Simulation summary

SnF4(001) facet, reaction Sn* + F* + Ga(NMe2)3(g) → Sn(NMe2)* + GaF(NMe2)2(g) at a top Sn atom (originally bonded to 6 F), 1.65 nm² slab cell by rev-vdW-DF2//r2SCAN+rVV10 (remark: not checked against measurements) -> reaction energy of the ligand's uptake -0.77 eV
α-AlF3 (01-12) surface with one additional AlF3 unit on it, reaction Al* + F* + HCOOH(g) → Al(HCOO)* + HF(g) at the added Al atom (originally bonded to 5 F), 1.92 nm² slab cell by rev-vdW-DF2//r2SCAN+rVV10 (remark: not checked against measurements; a state may be metastable) -> reaction energy of the ligand's uptake -0.20 eV
amorphous form of HfF4, reaction Hf(CH3)3* + F* + CH4(g) → Hf(CH3)4* + HF(g) at a top Hf atom (originally bonded to 6 F), 1.39 nm² slab cell by HSE06-D3(BJ)//r2SCAN+rVV10 (remark: not checked against measurements; one site of one small amorphous model) -> reaction energy of the ligand's uptake 2.99 eV
HfF4(100) facet, reaction HfH* + F* + H2(g) → HfH2* + HF(g) at a top Hf atom (originally bonded to 6 F), 1.52 nm² slab cell by r2SCAN+rVV10 (remark: not checked against measurements) -> reaction energy of the ligand's uptake 2.19 eV
adatom on Cu(111), reaction CuCl* + NH3(g) → CuCl(NH3)* at the added Cu atom (originally bonded to 3 Cu), 1.37 nm² slab cell by rev-vdW-DF2//r2SCAN+rVV10 (remark: not checked against measurements; a state may be metastable) -> reaction energy of the ligand's uptake -1.08 eV
CaF2(111), reaction Ca* + F* + HCl(g) → CaCl* + HF(g) at a top Ca atom (originally bonded to 7 F), 1.52 nm² cell by ωB97M-V//r2SCAN+rVV10 (remark: not checked against measurements) -> reaction energy of the ligand's uptake -0.20 eV
fluorinated (110)-oriented rutile SnO2 with a surface fluorine concentration of 9.3 atoms nm⁻², reaction Sn(hfac)2* + F* + Hhfac(g) → Sn(hfac)3* + HF(g) at a top Sn atom (originally bonded to 5 O and 1 F), 1.29 nm² slab cell by r2SCAN+rVV10 (remark: not checked against measurements; a state may be metastable; crowded by its periodic images; sensitive to the slab's thickness) -> reaction energy of the ligand's uptake 0.04 eV
bare monoclinic HfO2(-111), reaction Hf(SCH3)3* + CH3SH(g) → Hf(SCH3)4* + H* (on O) at a top Hf atom (originally bonded to 6 O), 1.31 nm² cell by ωB97M-V//r2SCAN+rVV10 (remark: not checked against measurements; a state may be metastable; the last uptake includes an O atom's return to its site) -> reaction energy of the ligand's uptake -0.81 eV
F-covered monoclinic HfO2(-111), 18.3 F atoms/nm², reaction Hf(C2H5)2* + F* + Zn(C2H5)2(g) → Hf(C2H5)3* + ZnF(C2H5)(g) at a top Hf atom (originally bonded to already come out onto the surface, 6.3 Å from its site, and has 6 F), surface: rebuilt, cell area: 1.31 nm² by ωB97M-V//r2SCAN+rVV10 (remark: not checked against measurements; the surface has many rebuilt forms, and lower ones may exist; the surface is metastable, as it has a lower form) -> reaction energy of the ligand's uptake 1.29 eV
sixfold-coordinated site on ScF3(100), reaction ScCl2* + F* + SiCl4(g) → ScCl3* + SiFCl3(g) at a top Sc atom (originally bonded to 6 F), 1.62 nm² slab cell by HSE06-D3(BJ)//r2SCAN+rVV10 (remark: not checked against measurements; a state may be metastable) -> reaction energy of the ligand's uptake 0.08 eV
amorphous form of GaF3, reaction Ga(acac)2* + F* + Sn(acac)2(g) → Ga(acac)3* + SnF(acac)(g) at a top Ga atom (originally bonded to 5 F), 1.39 nm² slab cell by HSE06-D3(BJ)//r2SCAN+rVV10 (remark: not checked against measurements; a state may be metastable; crowded by its periodic images; one site of one small amorphous model) -> reaction energy of the ligand's uptake -0.08 eV
MgCl2(10-14), reaction Mg(py)* + pyridine(g) → Mg(py)2* (py = pyridine) at a top Mg atom (originally bonded to 5 Cl), 1.56 nm² cell by ωB97M-V//r2SCAN+rVV10 (remark: not checked against measurements; a state may be metastable) -> reaction energy of the ligand's uptake -0.30 eV
α-cristobalite SiO2(101) with 4.9 F per nm², reaction Si* + F* + CH3OH(g) → Si(OCH3)* + HF(g) at a top Si atom (originally bonded to 3 O and 1 F), 1.63 nm² cell by RPBE//r2SCAN+rVV10 (remark: not checked against measurements) -> reaction energy of the ligand's uptake 0.43 eV
LaF3(0001), reaction La* + F* + HI(g) → LaI* + HF(g) at a top La atom (originally bonded to 9 F), 1.33 nm² cell by rev-vdW-DF2//r2SCAN+rVV10 (remark: not checked against measurements) -> reaction energy of the ligand's uptake -0.05 eV
AlN(0001), with three F for every four top Al atoms, reaction AlCl2* + F* + HCl(g) → AlCl3* + HF(g) at a top Al atom (originally bonded to 3 N and 3 F), 1.33 nm² cell by ωB97M-V//r2SCAN+rVV10 (remark: not checked against measurements; the polar slab has an unscreened field) -> reaction energy of the ligand's uptake -0.02 eV
clean (10-10) facet of wurtzite-structure ZnO, reaction ZnCl2(NH3)* + NH3(g) → ZnCl2(NH3)2* at a top Zn atom (originally bonded to 3 O), 1.34 nm² slab cell by rev-vdW-DF2//r2SCAN+rVV10 (remark: not checked against measurements; a state may be metastable) -> reaction energy of the ligand's uptake -1.18 eV
ZrF4(100) in the β phase, reaction Zr* + F* + Sn(acac)2(g) → Zr(acac)* + SnF(acac)(g) at a top Zr atom (originally bonded to 6 F), 1.54 nm² slab cell by HSE06-D3(BJ)//r2SCAN+rVV10 (remark: not checked against measurements) -> reaction energy of the ligand's uptake -1.32 eV
α-Al2O3(0001) slab with a fluorinated surface holding 15.3 F per nm², reaction AlCl2* + F* + HCl(g) → AlCl3* + HF(g) at a top Al atom (originally bonded to 3 O and 3 F), 1.37 nm² slab cell by rev-vdW-DF2//r2SCAN+rVV10 (remark: not checked against measurements; a state may be metastable) -> reaction energy of the ligand's uptake 1.35 eV
F-covered monoclinic ZrO2(-111), 18.0 F atoms/nm², reaction Zr* + F* + Hacac(g) → Zr(acac)* + HF(g) at a top Zr atom (originally bonded to already come out onto the surface, 6.4 Å from its site, and has 6 F), surface: rebuilt, cell area: 1.33 nm² by HSE06-D3(BJ)//r2SCAN+rVV10 (remark: not checked against measurements; includes a rearrangement of the surface; the surface has many rebuilt forms, and lower ones may exist; the surface is metastable, as it has a lower form) -> reaction energy of the ligand's uptake -1.02 eV
Rh(111) with an adatom, reaction RhCl2(PMe3)* + PMe3(g) → RhCl2(PMe3)2* at the added Rh atom (originally bonded to 3 Rh), 1.55 nm² cell by RPBE//r2SCAN+rVV10 (remark: not checked against measurements; a state may be metastable; its electronic state is in doubt; r2SCAN+rVV10's magnetism here may be an artefact) -> reaction energy of the ligand's uptake -0.53 eV
fluorinated β-Ga2O3(010), with 11.6 F per nm², reaction Ga(CH3COO)2* + F* + CH3COOH(g) → Ga(CH3COO)3* + HF(g) at a top Ga atom (originally bonded to 3 F and 2 O), 1.37 nm² cell by HSE06-D3(BJ)//r2SCAN+rVV10 (remark: not checked against measurements; a state may be metastable; the surface is metastable, as it has a lower form) -> reaction energy of the ligand's uptake 0.27 eV
InF3(01-12) facet, reaction In* + F* + C2H6(g) → In(C2H5)* + HF(g) at a top In atom (originally bonded to 6 F), 1.17 nm² slab cell by HSE06-D3(BJ)//r2SCAN+rVV10 (remark: not checked against measurements; a state may be metastable) -> reaction energy of the ligand's uptake 1.38 eV
δ-ZnCl2 (100) slab, reaction Zn(N2H4)* + N2H4(g) → Zn(N2H4)2* at a top Zn atom (originally bonded to 4 Cl), 1.82 nm² slab cell by HSE06-D3(BJ)//r2SCAN+rVV10 (remark: not checked against measurements) -> reaction energy of the ligand's uptake -1.28 eV
amorphous form of AlOF, reaction Al* + F* + Si(CH3)3(OCH3)(g) → Al(OCH3)* + SiF(CH3)3(g) at a top Al atom (originally bonded to 4 F and 2 O), surface: rebuilt, cell area: 1.39 nm² by RPBE//r2SCAN+rVV10 (remark: not checked against measurements; one site of one small amorphous model) -> reaction energy of the ligand's uptake -0.29 eV
CuCl2(001) facet, reaction CuH* + Cl* + H2(g) → CuH2* + HCl(g) at a top Cu atom (originally bonded to 4 Cl), 1.67 nm² slab cell by rev-vdW-DF2//r2SCAN+rVV10 (remark: not checked against measurements; a lower magnetic state may exist; a state may be metastable; an electron also moves, which the equation doesn't show; electrons also move or pair; includes a rearrangement of the surface; its electronic state is in doubt) -> reaction energy of the ligand's uptake 0.23 eV
bare (100) facet of NiO, reaction Ni* + HCOOH(g) → Ni(HCOO)* + H* (on O) at a top Ni atom (originally bonded to 5 O), 1.38 nm² slab cell by HSE06-D3(BJ)//r2SCAN+rVV10 (remark: not checked against measurements) -> reaction energy of the ligand's uptake -1.36 eV
fluorinated anatase TiO2(101), with 10.3 F per nm², reaction Ti(CH3)2* + F* + CH4(g) → Ti(CH3)3* + HF(g) at a top Ti atom (originally bonded to 4 O and 2 F), 1.16 nm² slab cell by r2SCAN+rVV10 (remark: not checked against measurements; a state may be metastable) -> reaction energy of the ligand's uptake 3.86 eV
ZnF2(110), reaction Zn(NMe2)* + F* + Ga(NMe2)3(g) → Zn(NMe2)2* + GaF(NMe2)2(g) at a top Zn atom (originally bonded to 5 F), 1.65 nm² cell by ωB97M-V//r2SCAN+rVV10 (remark: not checked against measurements; a state may be metastable) -> reaction energy of the ligand's uptake 0.31 eV
bixbyite-structure In2O3(111) fluorinated to 3.4 F per nm², reaction In* + F* + Hacac(g) → In(acac)* + HF(g) at a top In atom (originally bonded to 3 O and 3 F), 1.78 nm² slab cell by ωB97M-V//r2SCAN+rVV10 (remark: not checked against measurements; a state may be metastable) -> reaction energy of the ligand's uptake -0.42 eV
NiCl2(10-14), reaction Ni(SMe2)* + SMe2(g) → Ni(SMe2)2* at a top Ni atom (originally bonded to 5 Cl), 1.44 nm² cell by ωB97M-V//r2SCAN+rVV10 (remark: not checked against measurements) -> reaction energy of the ligand's uptake -0.49 eV
bare (100) facet of MgO, reaction MgCl2(NH3)* + NH3(g) → MgCl2(NH3)2* at a top Mg atom (originally bonded to 5 O), 1.41 nm² slab cell by rev-vdW-DF2//r2SCAN+rVV10 (remark: not checked against measurements; a state may be metastable) -> reaction energy of the ligand's uptake -0.54 eV